Within PBEsol, Pd_Co (site 1 of 2) in monoclinic Co3Fe5B8 (Cm, No. 8) (substituted fraction x = 1/6) is found to have a ΔE_sub of 1.31 eV.

Within HSE12s, L12 Rh3Ta is found to have a mean density of states in a window of roughly ±0.4 eV centred on EF of 0.391 states/eV per atom.

orthorhombic InCa3N3 (Cmcm, No. 63) was studied in SevenNet-l3i5 (machine-learned potential), where its bulk modulus B0 equals 63 GPa.

ZrCoSi (P4/nmm) was studied in PBEsol (remark: without LO-TO splitting), where its top zone-centre optical mode equals 407 cm^-1.

V_Pd^× in hexagonal Pd2ZrSb (P6_3/mmc, No. 194) (supercell size: 32 atoms, reference: pure elements) was studied in PBEsol, where its defect formation energy equals 1.12 eV.

Within PBEsol+DMFT, the (10-10) surface plane of hexagonal VRbBr3 (P6_3/mmc, No. 194) (d_slab = 19.0 Å) is found to have a maximum dynamically screened moment of a d shell in the paramagnetic state of 2.966 Bohr magnetons and a largest instantaneous d-shell moment m_inst of 3.051 Bohr magnetons.

S_O in gamma-Mg2GeO4 (substituted fraction x = 1/32) was studied in r²SCAN50, where its theoretical widest gap in the density of states around EF equals 7.450 eV and its theoretical HOMO-LUMO gap equals 7.450 eV. As measured, Mg2GeO4 (spinel, Fd-3m) has an optical gap of 5.1 eV (film, spectroscopic ellipsometry).

A neutral B vacancy in Tl3BO3 (P63/m) (28-atom cell, from the pure elements) was studied in r²SCAN+rVV10 (remark: doubtful: it includes the strain energy of another functional's geometry), where its defect formation energy equals 9.16 eV.